Simulation summary

At the DFT-r2SCAN level, La2Ni4ZnGa3 [P-4m2] (ε_[110] = -1.2%, uniaxial) shows a mean atomic volume of 17.3 Å3/atom.
At the MS0 level, BaNiS2O8 [R-3] shows a mean atomic volume of 12.7 Å3/atom.